Q: What does r²SCANh give for K3NaSn2O6 in C2/m, No. 12?
A: The net spin moment is 0.00 μB/atom.

Q: What does r²SCAN give for TiCoBe2Ge in I4/mmm?
A: The net spin moment is 0.00 μB/atom.